DFT results

compound  space group  system  method  remark  valence band maximum below the vacuum level [eV]  experiment
SnZnO₂(010) surface  Pm  15.3 Å thick film  vdW-DF2  -  4.75  -
CaCu2O3  Pmmn  (100) surface, 4.1 Å film  GGA-PBEsol  -  4.79  -
AuGaS₂(010) surface  Cc  4.2 Å thick film  GGA-PBEsol  -  5.40  -
Ca₂CuF₈(100) surface  C2/m  4.4 Å thick film  PBEsol+D3(BJ)  -  6.04  -
half-Heusler ZrIrAs(110) surface  -  4.3 Å thick film  r²SCAN  -  3.71  -
SrPtH₄(001) surface  Immm  7.0 Å thick film  vdW-DF3-opt1  -  6.22  -
MgZn4S4Se  Imm2  (100) surface, 3.9 Å film  GGA-PBEsol  -  5.93  -
AgNi2GaF8  Cmmm  (010) surface, 10.1 Å film  r²SCAN+rVV10  -  6.25  -
MgMnF4  C2/c  (110) surface, 9.2 Å film  r²SCAN  -  5.75  -
B₂O₆U  -  B-site Zn in a sheet, substitution level 1/6  HSE  doubtful  8.86  -
KScSe2  R3m  (11-20) surface, 5.9 Å film  GGA-PBEsol  -  4.33  -
BiIn₃Sb₂Te₉  Cm  two-dimensional (2D) nanosheet, layer number N = 1  BEEF-vdW  doubtful  5.38  -
PbAl2ZrO6  P-3m1  (10-10) surface, 6.0 Å film  vdW-DF3-opt2  -  5.50  -
CoAlF₆(101̄0) surface  R3̄  4.3 Å thick film  GGA-PBEsol  doubtful: the cells may differ in a second way, such as a distortion that only some of them made, so their differences needn't come from the stated change  8.26  -
CdTe(010) surface  Pbca  13.8 Å thick film  HLE17  -  6.71  CdTe (F-43m): ionisation energy 5.72 eV
CaZrO₃  -  (010) slab, thickness t ≈ 10 Å (ordered-cell indices), Mg substitution at the outermost Ca sites  GGA-PBEsol  -  5.17  -